Computed values

Mg on Hf's site next to N on O's site in monoclinic HfO2 (P21/c) (charge +2, spin 1/2, on the O site with 3 Hf at a mean 2.08 Å, about C1 symmetry, nucleus: Mg with 4 O at 1.93 to 2.02 Å and 1 N at 2.03 Å, part of the defect, 2.03 Å from the atom with the most spin) was studied in HSE06 (remark: the isotropic part lacks core polarization), where its ²⁵Mg isotropic hyperfine coupling constant equals -12.2 MHz and its anisotropic ²⁵Mg hyperfine coupling constant b (A∥ = a + 2b) equals -1.59 MHz.
Within CCSD(T)//PBE0-D3(BJ), the gas-phase reaction SiF3(NEt2) → SiF2(NEt2) + F is found to have a DH_298 (bond dissociation enthalpy) of 683.2 kJ/mol.
Within harmonic transition-state theory on r2SCAN+rVV10//rev-vdW-DF2, the reaction H2* → 2 H* on Rh(111) (remark: the same calculation in rev-vdW-DF2 missed its lab check on barriers; it probably has a faster way to split; the slab's lower magnetic state isn't used) is found to have a 300 °C reverse rate constant per site at unit coverages, log10(k/s⁻¹) of 8.5 and a log10 of the probability of reaction per surface impingement from the gas at 300 °C of 0.0.
Within HSE06 ΔSCF on r2SCAN+rVV10 geometries, a surface N atom (bonded to 3 Si; 2.8 Å below the surface's top heavy atom; one of 6 alike) of amorphous Si2N2O with 1.7 NH2, 3.4 OH and 3.4 NH per nm² (remark: its lab check passed, but had no case like this; one small patch, and a learned potential made the glass; the surface is metastable, as it has a lower form) is found to have a N 1s core ionization energy (vacuum-level reference, calibrated using one measured peak) of 402.28 eV and a N 1s binding energy shift relative to the substrate peak of 0.02 eV.
A C atom (in CH3; bonded to 3 H, and to 3 Mo of the surface) of reacted AlMe2Cl (split into CH3AlCl (on Mo and O) and CH3 (on Mo)) on O-covered Mo(110) (0.50 ML, threefold sites, 2×1) (surface concentration Γ = 0.89 nm⁻²) was studied in PBEsol ΔSCF on r2SCAN+rVV10 geometries (remark: its lab check passed, but had no case like this; other products may be lower), where its C 1s binding energy (referenced to the Fermi level, calibrated to one measured line) equals 283.88 eV.
the reaction RhF6(g) + 5/2 SiH2Cl2(g) → RhSi(s) + 3/2 SiF4(g) + 5 HCl(g) was studied in RPBE//rev-vdW-DF2 (remark: this method missed its lab check, putting depositions too far uphill), where its reaction energy (electronic) equals -12.33 eV, its Gibbs free energy change at 200 °C for gaseous reactants and products each at 1 bar equals -14.06 eV, its Gibbs free energy change at 300 °C for gaseous reactants and products each at 1 bar equals -14.40 eV and its Gibbs free energy change at 400 °C for gaseous reactants and products each at 1 bar equals -14.75 eV.
Within B2GP-PLYP-D3(BJ)//ωB97X-D3(BJ), the dissociation of gaseous Li(O2CH) into Li and O2CH (remark: not checked against measurements) is found to have a BDE at 0 K of 5.43 eV.
Within optB88-vdW//rev-vdW-DF2, the splitting of CH3NH2* into CH3* and NH2* on the silicon-terminated (021) face of ZrSi2 (c the shortest axis, b the longest) (remark: the same calculation in rev-vdW-DF2 missed its lab check) is found to have a reaction barrier measured from the adsorbed reactant of 1.44 eV and an ETS relative to the gas-phase reactant of 0.35 eV.
A Zn atom (bonded to 5 O; 3.37 Å from the defect) at interstitial H (charge -1; as H on metal; nearest metals Zn at 1.7 Å, In at 2.1 Å, Zn at 2.3 Å, Ga at 2.6 Å and In at 3.2 Å) in amorphous mixed oxide of indium, gallium and zinc in the atomic proportions 1:1:2 was studied in r²SCAN (remark: such values missed their lab check; a learned potential made the glass; usually not the lowest form at this charge), where its ⁶⁷Zn quadrupole coupling C_Q (eQV_zz/h) equals -21.8 MHz and its asymmetry parameter η of the electric field gradient tensor equals 0.18.
the surface dissociation step CNH2* + * → CNH* + H* on Hf/N-terminated HfN(100) was studied in harmonic transition-state theory on RPBE//rev-vdW-DF2 (remark: the program warned about an electronic state), where its log10 of the forward rate coefficient in s⁻¹ at 200 °C equals 7.8, its log10 of the forward rate coefficient in s⁻¹ at 300 °C equals 8.7, its log10 of the forward rate coefficient in s⁻¹ at 400 °C equals 9.4 and its 300 °C reverse rate constant per site at unit coverages, log10(k/s⁻¹) equals -3.0.
Within PBEsol on HSE06 geometries, H_i–Si_Al in α-aluminium oxide (charge +1, spin 1/2, about C1 symmetry, nucleus: O with 4 Al at 1.85 to 2.00 Å and 1 H at 2.03 Å, 2.03 Å from the atom with the most spin) (remark: this charge is never the stable one) is found to have a Fermi contact hyperfine coupling a_iso of ¹⁷O of -38.4 MHz, a ¹⁷O anisotropic hfi parameter (A∥ − a)/2 of -10.0 MHz, a ¹⁷O quadrupolar coupling constant CQ of 2.06 MHz and an atomic spin population (Voronoi partitioning) of 0.058 electrons.
a Si dangling bond (backed by one Ge, one O and one Si) near the interface of HfO2/SiO2 on Si0.5Ge0.5(001) strained to Si (0.4 Å into the Si0.5Ge0.5 from interface 4, the lower (001) face of Si0.5Ge0.5 against SiO2) was studied in HSE06 (remark: one site in one model; this method failed its lab check on Si and SiC), where its vertical transition level relative to the valence band maximum of Si0.5Ge0.5, q = 0 → -1 equals 1.03 eV, its Franck-Condon relaxation energy in charge state -1 after the vertical transition from 0 equals 0.53 eV, its vertical transition level relative to the valence band maximum of Si0.5Ge0.5, q = -1 → 0 equals -0.05 eV, its Franck-Condon relaxation energy in charge state 0 after the vertical transition from -1 equals 0.56 eV and its ΔQ (0/-1) equals 3.8 amu^½ Å.
an isolated system of one neutral tantalum atom and one neutral gold atom (pair energy minus the sum of the isolated-atom energies, lowest state found) was studied in scalar-relativistic Hartree-Fock (remark: not checked against measurements), where its V(r = 0.45 Å) equals 7609.4 eV, its V(r = 0.5 Å) equals 5347.9 eV, its V(r = 0.6 Å) equals 2707.2 eV, its V(r = 0.7 Å) equals 1485.6 eV, its V(r = 0.8 Å) equals 852.2 eV and its V(r = 0.9 Å) equals 504.5 eV.
the reaction Ru(dmpd)2(g) + 14 O2(g) → Ru(s) + 14 CO2(g) + 11 H2(g) (dmpd: 2,4-dimethylpentadienyl) was studied in RPBE//rev-vdW-DF2 (remark: this method missed its lab check, putting depositions too far uphill), where its reaction energy (electronic) equals -54.07 eV, its Gibbs free energy change at 200 °C for gaseous reactants and products each at 1 bar equals -61.23 eV, its Gibbs free energy change at 300 °C for gaseous reactants and products each at 1 bar equals -62.38 eV and its Gibbs free energy change at 400 °C for gaseous reactants and products each at 1 bar equals -63.57 eV.
an isolated system of one neutral titanium atom and one neutral molybdenum atom (pair energy minus the sum of the isolated-atom energies, lowest state found) was studied in scalar-relativistic r2SCAN (remark: not checked against measurements), where its V(r = 0.25 Å) equals 9598.6 eV, its V(r = 0.3 Å) equals 6388.6 eV, its V(r = 0.35 Å) equals 4301.9 eV, its V(r = 0.4 Å) equals 2980.5 eV, its V(r = 0.45 Å) equals 2140.6 eV and its V(r = 0.5 Å) equals 1573.9 eV.
Within optB88-vdW//rev-vdW-DF2, the reaction Ru(dmbd)* → Ru* + dmbd* on Al-terminated RuAl(100) (dmbd: 2,3-dimethylbutadiene) (remark: the same calculation in rev-vdW-DF2 missed its lab check; DFT didn't follow the whole path) is found to have a reaction barrier measured from the adsorbed reactant of 1.31 eV.
Within HSE06, interstitial C at the interfaces of SiO2 with both polar surfaces of 4H-SiC (0.7 Å into the 4H-SiC from interface 2, the C face, (000-1), of 4H-SiC against SiO2, bonded to 1 C + 3 Si at charge +2, bonded to 1 C + 1 H + 2 Si at charge -2) (remark: one site in one model; this method missed its lab check) is found to have a +2/+1 trap level above the valence band edge of 4H-SiC of 0.54 eV, an E_CBM − ε(+2/+1) in 4H-SiC of 2.60 eV, an Et − Ev (+2/+1), a-SiO2 of 2.89 eV, a trap depth below the conduction band of amorphous SiO2, +2/+1 transition of 4.58 eV, a +1/0 trap level above the valence band edge of 4H-SiC of 1.18 eV and an E_CBM − ε(+1/0) in 4H-SiC of 1.95 eV.
the gas-phase reaction ZnMe(tBu) → ZnHMe + Me2C=CH2 was studied in CCSD(T)//PBE0-D3(BJ) (remark: not checked against measurements), where its Δ‡H at 298 K (one step) equals 195.8 kJ/mol.
Within r2SCAN+rVV10//rev-vdW-DF2, H transfer from adsorbed cyclo[C(CH3)(SiH3)CHCHCHCH] to the Si-terminated PtSi(011) surface (indexed with b < a < c) to form adsorbed cyclo[C(CH3)(SiH2)CHCHCHCH] (remark: not checked against measurements) is found to have a reaction energy with each species adsorbed separately of -1.35 eV.
Within r²SCAN, an H atom (of a hydroxyl; nearest O at 0.974 and 2.11 Å; its O has Zn at 2.08 Å (which has 4 O), Zn at 2.09 Å (4 O), In at 2.32 Å (5 O)) at an O vacancy holding two H (charge +2; as one H on metal and a hydroxyl; the missing O was bonded to 3 In and 1 Zn; nearest metals Zn at 2.1 Å, In at 2.1 Å, In at 2.2 Å, In at 2.7 Å and Zn at 2.8 Å) in indium zinc oxide (amorphous, 1 In per 3 Zn) (remark: such values missed their lab check, which had only other elements; a learned potential made the glass) is found to have a C_Q (e²qQ/h) of ²H of 0.267 MHz and an asymmetry parameter η of the electric field gradient tensor of 0.05.
an isolated pair of neutral I and Au atoms (lowest electronic state found, relative to the separate atoms) was studied in scalar-relativistic r2SCAN (remark: not checked against measurements), where its V(r = 0.4 Å) equals 8907.3 eV, its V(r = 0.45 Å) equals 6226.3 eV, its V(r = 0.5 Å) equals 4509.8 eV, its V(r = 0.6 Å) equals 2529.8 eV, its V(r = 0.7 Å) equals 1465.3 eV and its V(r = 0.8 Å) equals 879.9 eV.
Within B2GP-PLYP-D3(BJ)//ωB97X-D3(BJ), the gas-phase ion-pair formation e⁻ + NMe3 → NMe2⁺ + CH3⁻ + e⁻ (parent molecule: trimethylamine) (remark: not checked against measurements; a ground state's spin is unsure; the ion is taken intact, though it has a lower isomer) is found to have an Eth (thermochemical, 0 K) of 12.06 eV.
Within rev-vdW-DF2, further H atom added to Ir(211) with an existing H coverage of 5.5 atoms nm⁻² (supercell area of 1.82 nm²) is found to have a net Bader charge of the adsorbate of -0.08 e, a change in work function due to adsorption of -0.02 eV and a largest harmonic frequency of the adsorbed species of 1428 cm^-1.
Within r²SCAN, Ta_Ga in CuAu-ordered Ga0.5Al0.5As (P-4m2) (chemically ordered alloy) (remark: the spin is unsure) is found to have a N_unpaired (q = +2) of 0.0, a N_unpaired (q = +1) of 1, a N_unpaired (q = 0) of 2, a Ta site-projected magnetic moment inside the PAW augmentation sphere, defect charge +1 of 0.63 μ_B and a Ta site-projected magnetic moment inside the PAW augmentation sphere, defect charge 0 of 1.19 μ_B.
A neutral Sn atom on Ge's site in H-covered Ge(111) (1.25 nm² supercell) was studied in HSE06-D3(BJ)//r2SCAN+rVV10 (remark: r2SCAN+rVV10 missed its lab check), where its segregation energy from the eighth atomic layer to the top atomic layer (negative if favourable) equals 0.11 eV, its segregation energy from the eighth atomic layer to the second atomic layer (negative if favourable) equals 0.01 eV, its segregation energy from the eighth atomic layer to the third atomic layer (negative if favourable) equals -0.04 eV and its segregation energy from the eighth atomic layer to the fourth atomic layer (negative if favourable) equals -0.01 eV.
a cluster of 6 copper atoms on an octahedrally coordinated (1T) HfS2 monolayer (lowest-lying isomer found, unreacted with the support) was studied in HSE06+D3(BJ)//r2SCAN+rVV10 (remark: the same calculation in r2SCAN+rVV10 missed its lab check; the program warned about an electronic state), where its energy per atom to break the cluster up completely into isolated adatoms on the surface equals -0.05 eV, its energy released per atom on forming the adsorbed cluster from free gas-phase atoms (positive if exothermic) equals 2.38 eV and its dissociation energy into adsorbed 4-atom and 2-atom clusters equals 0.67 eV.
Within rev-vdW-DF2, the sublimation 1/3 In3(C2H6Sb)3(Me)6(s) → InC4H12Sb(g) (C2H6Sb has SMILES [CH3][Sb-][CH3]) (molecular crystal, SG P21/c, 4 f.u./primitive cell) (remark: this method missed its lab check on differences between like compounds; this functional's sublimation energies depend on the pseudopotentials) is found to have a static energy of sublimation ΔE_sub, phonons and molecular vibrations excluded of 132.3 kJ/mol and a solid-to-gas enthalpy change at 298 K of 125.2 kJ/mol.
An O atom (bonded to 1 In, 1 Ga and 1 Zn; 3.53 Å from the defect) at an O vacancy holding one H (charge -1; as H on metal; the missing O was bonded to 2 In and 1 Ga; nearest metals Ga at 1.8 Å, In at 2.2 Å, In at 2.2 Å, Ga at 3.4 Å and In at 3.5 Å) in amorphous In-Ga-Zn oxide (In:Ga:Zn = 2:3:1) was studied in LAK on r2SCAN geometries (remark: such values missed their lab check; a learned potential made the glass; it may ionize in a larger cell; metals trap two of the electrons, and in HSE06 such forms are almost never as stable as charge +1; includes a lasting rearrangement of the glass; the sign means little, as η is near 1), where its ¹⁷O NMR quadrupolar coupling parameter C_Q equals 3.70 MHz.
the Langmuir–Hinshelwood step NH* + O* → OH* + N* on Si-terminated Mo3Si(110) was studied in rev-vdW-DF2 (remark: this method missed its lab check), where its activation barrier from reactants adsorbed at infinite separation equals 0.72 eV.
Within r²SCAN, O at the coincidence interface of Ir(111) with Si-terminated 3C-SiC(111) (one solute atom per 0.77 nm², matched at 4:3 surface cells, rotated by 30°, SiC strained by 1.9% and 1.9%) (remark: not checked against measurements; an idealized interface, with no sites tried inside the SiC; the conductor would break within itself first; includes a transfer of charge that parted faces wouldn't have) is found to have a fracture-surface segregation energy of a solute from a substitutional site in bulk Ir to the SiC fracture surface, negative if bound of -5.50 eV.
Within ωB97M-V//ωB97X-D3(BJ), cleavage of free Zn(NCO)2⁺ into Zn(NCO) and NCO with the charge remaining on Zn(NCO) (remark: not checked against measurements) is found to have a ΔE_diss(0 K) of 2.43 eV.
Fe_In in rhombohedral indium gallium zinc oxide (ZnInGaO4) (R3m) (ordered structure, charge state +2, 3 unpaired electrons) was studied in PBEsol (remark: its small supercell probably lowers the symmetry), where its d(Fe–O) for the 6th nearest O atom equals 1.96 Å and its k_stretch(Fe–O) for the 6th nearest O equals 1.5 eV/Å².